Simulation summary

PBEsol on HSE06 geometries predicts that the C_O-Mg_Al associate in corundum (alumina) (charge 0, spin 1/2, about C1 symmetry, nucleus: C with 1 O at 1.57 Å and 3 Al at 1.94 to 2.05 Å, part of the defect and with the most spin) has a ¹³C Fermi contact term a of 51.1 MHz, a b(¹³C) (where A∥ = a + 2b) of 67.5 MHz and a Voronoi spin population of the atom of 0.659 electrons.
r²SCAN+rVV10 predicts that Ti(OiPr)4 adsorbed on bare Ti(0001) (non-dissociative adsorption, θ = 0.64 nm⁻²) (remark: partly dissociated, with a bond stretched by over 18%; the slab's magnetism is unchecked; the slab's magnetism is probably much exaggerated; at best metastable, as a reacted form is lower in r2SCAN+rVV10) has a min. d(O–Ti), adsorbate O to surface Ti of 2.05 Å, a shortest Ti(ads)–Ti(surf) bond of 2.37 Å, a largest change in Ti-O bond length on adsorption of 0.370 Å, a largest change in C-O bond length on adsorption of 0.047 Å and a largest change in C-H bond length on adsorption of 0.017 Å.
rev-vdW-DF2 predicts that an ordered monolayer of the silanetriol C4H12O3Si (O-H* + R-Si(OH)3 → O-Si(OH)2R* + H2O, R = butyl) on (0001) face of 4H-SiC fully covered with OH, one on each surface Si atom (packing density 4.07 molecules/nm², 1 per supercell) (remark: this kind of calculation missed its lab check; on the hexagonally stacked one of this polytype's two terraces; such tilts were far too large; the silanes aren't cross-linked) has a tail tilt angle θ from the surface normal of 21 deg.
r²SCAN predicts that Cl at a vacancy trap on the Hf sublattice of cubic hafnium nitride (HfN) [Fm-3m] (Cl coordinated by 6 N and 4 Hf) has a partial charge on chlorine from Bader analysis of -0.71 e and a chlorine atomic volume V from Bader partitioning of 16.0 Å3.
r²SCAN gives the recoil ejection of Zn from the surface of reconstructed amorphous InGaZnO4 with OH (Zn sitting 1.66 Å below the top atom, 4-fold coordinated to substrate O, kicked straight out along the normal, lateral cell area 1.16 nm², 0 K) (remark: a learned potential made the glass) a mean length of its Zn–O bonds with the surface prior to the kick of 1.97 Å, a pre-recoil Bader charge Q_B of the Zn that receives the kick of 1.31 e and a mean partial charge from Bader analysis on the oxygen attached to it before momentum transfer of -1.28 e.
DD-PBE0 on HSE06 geometries gives Te on P's site next to a vacancy of P in zinc-blende GaP [F-43m] (charge +1, spin 1/2, about C1 symmetry, nucleus: P with 4 Ga at 2.35 to 2.36 Å, 5.91 Å from the atom with the most spin) (remark: this charge is never the stable one; the isotropic part lacks core polarization) a ³¹P Fermi contact hyperfine constant of 93.9 MHz and an anisotropic part of the ³¹P hyperfine tensor, (A∥ − a_iso)/2 of 9.81 MHz.
r²SCAN ΔSCF on r²SCAN+rVV10 geometries predicts that a C atom (in C4H10GaO3; bonded to 2 H, O and C) of the adsorbed product of the step O-GaEt2* + O3 → O-GaEt(OOOEt)* (earlier: GaEt3 binds at O-H and loses Et as C2H6) on silanol-terminated SiO2 (α-cristobalite, (101) face) with 4.9 single ≡Si–OH sites per nm² (adsorbate coverage of 0.61 per nm²) (remark: its lab check passed, but had no case like this; the product may have lower forms) has a C 1s BE (vs. E_vac of the adsorbate-free surface, one-point calibration to experiment) of 291.38 eV.
r²SCAN predicts that C on O's site next to W on Hf's site in monoclinic HfO2 [P21/c] (in its lowest form at each charge) (remark: the supercell may bias an open shell's anisotropy; not checked against measurements) has a lowest eigenvalue of the elastic dipole tensor in charge state -1, with the Fermi level at the VBM (positive for lattice expansion) of -3.8 eV, a middle of the three eigenvalues of the elastic dipole P, charge state q = -1, Fermi level pinned at the VBM, P > 0 for expansion of 5.7 eV and a most positive principal value of the elastic dipole tensor for charge state -1, Fermi level pinned at the VBM (positive for an expansive defect) of 8.7 eV.
r²SCAN ΔSCF on r²SCAN+rVV10 geometries gives a Cl atom (in Cl2MoO2; bonded to Mo; one of 2 alike) of reacted MoO2Cl2 (turned into Cl2FMoO2 (with F from the slab, on F and Ga)) on GaN(10-10), with one F on each top Ga and one H on each top N (adsorbate coverage of 1.01 per nm²) (remark: not checked against measurements; other products may be lower) a Cl 2p3/2 XPS chemical shift referenced to the Cl atom bonded to Mo in the free MoO2Cl2 molecule of -1.97 eV, an initial-state term of ΔE_B(Cl 2p3/2) relative to Cl attached to Mo in MoO2Cl2 gas of -0.65 eV and a core-hole screening part of the Cl 2p3/2 CLS relative to Cl bonded to Mo in an isolated MoO2Cl2 molecule of -1.32 eV.
r²SCAN predicts that S at a vacancy trap on the N sublattice of cubic zirconium nitride (ZrN) [Fm-3m] (S at a site neighboring 6 Zr) has an energy quantum of the softest of the three localised sulfur vibrations with the host held fixed of 52 meV, a second-lowest of the three local vibrational mode energies of S (host atoms fixed) of 52 meV and a vibrational quantum hν of S in a rigid host (stiffest of three modes) of 52 meV.
HSE06 on r²SCAN geometries predicts that an O atom (bonded to 1 In and 3 Ga; 2.92 Å from the defect) at an O vacancy holding two H (charge +2; as one H on metal and a hydroxyl; the missing O was bonded to 1 In, 1 Ga and 1 Zn; nearest metals Ga at 2.0 Å, In at 2.2 Å, Zn at 2.2 Å, Ga at 3.2 Å and Ga at 3.8 Å) in a-In–Ga–Zn–O with cation ratio In:Ga:Zn = 1:4:1 (remark: such values missed their lab check; a learned potential made the glass) has a C_Q(¹⁷O) of 2.46 MHz.
HSE06 gives an O vacancy near the HfO2-on-Si(001) interface after H addition to the defect (6.5 Å into amorphous HfO2 from interface 1, the upper Si(001) face against HfO2) (remark: one site in one model; a lower structure may be missing; not checked against measurements) an E_bind(H) referenced to H interstitial 6.9 Å deep in a-HfO2, E_F = E_V of Si, positive for binding of -0.20 eV and an energy gained by binding H, relative to interstitial H 6.9 Å into a-HfO2, for E_F at the centre of the Si gap of 0.93 eV.
HSE06 on r²SCAN geometries predicts that a Zn atom (bonded to 3 O; to 4 O without the defect; 1.71 Å from the defect) at an O vacancy (charge 0; the missing O was bonded to 1 Ga and 3 Zn; nearest metals Zn at 1.6 Å, Zn at 1.7 Å, Ga at 1.8 Å, Zn at 2.3 Å and Zn at 3.5 Å) in a-Ga-Zn-O (cation ratio Ga:Zn = 1:2) (remark: such values missed their lab check; a learned potential made the glass) has a ⁶⁷Zn quadrupolar coupling constant C_Q of -20.0 MHz.
harmonic transition-state theory on rev-vdW-DF2 gives the reaction MoCp2Cl2* → MoCpCl2* + (Cp)* on Mo(110) precovered with 9.1 NH per nm² (1.75 nm² cell) (remark: this method missed its lab check on clean surfaces' barriers; the layer rearranges into a higher form than its reference, and a lower one may exist; an adsorbed state may be short-lived; the layer has a lower arrangement that the search missed; only an estimate, as no saddle converged; may be too fast, as any rise to the separated fragments isn't counted) a lg(k_fwd/s⁻¹) at 200 °C of 4.8, a lg(k_fwd/s⁻¹) at 300 °C of 6.1 and a lg(k_fwd/s⁻¹) at 400 °C of 7.0.
LAK on r²SCAN geometries gives an O atom (bonded to 2 Ga and 1 Zn; 3.90 Å from the defect) at an O vacancy holding two H (charge 0; as two H on metals; the missing O was bonded to 2 Ga and 2 Zn; nearest metals Zn at 1.9 Å, Ga at 2.0 Å, Ga at 2.1 Å, Zn at 2.4 Å and Zn at 3.4 Å) in amorphous In-Ga-Zn oxide (In:Ga:Zn = 1:3:2) (remark: such values missed their lab check; a learned potential made the glass) a C_Q(¹⁷O) of 5.00 MHz.
r²SCAN+rVV10 predicts that the band of the torsion of CH3 bonded to N (mixed with the rock of CH3 bonded to N; the higher in wavenumber of 2 such; 2 modes per cell) at the reacting site after the step N-H* + HfCp(NMe2)3 → N-Hf(C5H5)(NMe2)2* + HNMe2 on β-Si3N4(0001) with 6.0 NH2 and 6.0 NH per nm² (1.5 nm² cell) (remark: not checked against measurements; the product may have lower forms; less sure, as it couples to atoms that were held) has an out-of-plane IR intensity per cell of 12 km/mol.
RPBE//rev-vdW-DF2 gives the reaction Rh(acac)(cod)* → Rh(CH3C(O)CHC(CH2)O)(cod)* + H* on Rh(111) precovered with 10.2 Si per nm² (1.57 nm² cell, acac: acetylacetonate, cod: 1,5-cyclooctadiene) (remark: it binds differently on the clean surface) a ΔΔE_TS (covered − clean, each vs. gas phase) of -1.07 eV.
r²SCAN gives diffusion of interstitial palladium in sinoite (disilicon dinitride oxide) (path: the lowest for long-range travel along one line, charge 0) (remark: not checked against measurements) an activation energy for migration under hydrostatic strain, volume change -1.5% of 0.501 eV, an activation energy for migration under hydrostatic strain, volume change +1.5% of 0.387 eV, a diffusion barrier at -2% equibiaxial strain in the (001) plane of 0.685 eV, a diffusion barrier at +2% equibiaxial strain in the (001) plane of 0.279 eV, an activation energy for migration with uniaxial stress along [100] giving -1% strain of 0.461 eV and an activation energy for migration with uniaxial stress along [100] giving +1% strain of 0.424 eV.
harmonic transition-state theory on rev-vdW-DF2 gives the reaction Ru(acac)2(CO)2* → Ru(acac)(CO)2* + acac* on Ru(10-15) precovered with 1.2 acac per nm² (1.69 nm² cell, acac: acetylacetonate) (remark: this method missed its lab check on clean surfaces' barriers; DFT didn't follow the whole path; may be too fast, as any rise to the separated fragments isn't counted) a lg(k_fwd/s⁻¹) at 200 °C of 7.0, a lg(k_fwd/s⁻¹) at 300 °C of 8.3, a lg(k_fwd/s⁻¹) at 400 °C of 9.2 and a decadic logarithm of the reactive sticking coefficient at 300 °C in the absence of blocking by the layer of 0.0.
PBEsol on r²SCAN+rVV10 geometries predicts that an orthorhombic (Pca2_1) ZrO2(001) ferroelectric capacitor with B-terminated TiB2(0001) electrodes at zero bias (8 cation layers, mismatch taken up by straining the AlB2-type TiB2, abrupt interfaces, no domain walls, P = 0 taken at cubic fluorite) (remark: not checked against measurements) has an electric field in the film perpendicular to the interfaces (positive in the polarisation direction) of 3.6 MV/cm.
r²SCAN with HSE06 band edges predicts that Pt on Ga's site in luzonite Ga3AlAs4 [P-43m] (an ordered alloy, in the growth that favours it most, with chemical potentials relative to the elements of -1.24 eV for Pt and -0.64 eV for Ga) (remark: not checked against measurements) has a ΔE_f(q = +2) with the Fermi energy at the VBM of 2.27 eV, a ΔE_f(q = +1) with the Fermi energy at the VBM of 2.33 eV, a ΔE_f(q = 0) with the Fermi energy at the VBM of 2.67 eV, a ΔE_f(q = -1) with the Fermi energy at the VBM of 3.48 eV, a ΔE_f(q = -2) with the Fermi energy at the VBM of 4.79 eV and a ΔE_f(q = -3) with the Fermi energy at the VBM of 6.66 eV.
RPBE on rescaled r²SCAN geometries predicts that N_i in cubic RuTi [Pm-3m] (p(NH3) = p(H2) = 1 bar, assuming no compound formation) (remark: not checked against measurements) has a log₁₀ solubility of N (N/host atomic ratio) at 100 °C of -8.1 and a log₁₀ solubility of N (N/host atomic ratio) at 400 °C of -3.8.
harmonic transition-state theory on rev-vdW-DF2 predicts that the reaction Ru(CO)4* → Ru(CO)3* + CO* on Ru/Si-terminated CsCl-type RuSi(110) precovered with 4.1 CO per nm² (surface cell area 0.97 nm²) (remark: this method missed its lab check on clean surfaces' barriers; the barrier may be too high, as the path starts above the reactants' lowest state; the saddle has no imaginary mode on a rigid slab; may be too fast, as any rise to the separated fragments isn't counted) has a decadic logarithm of the reactive sticking coefficient at 300 °C in the absence of blocking by the layer of 0.0.
ωB97M-V//r²SCAN+rVV10 predicts that the etch reaction HfF4(s) + 3 H2O(g) → HfF(OH)3(g) + 3 HF(g) of bulk solid HfF4 [C2/c] (remark: only r2SCAN+rVV10 has a lab check's verdict) has a ΔE_rxn per atom removed (overall reaction) of 4.28 eV.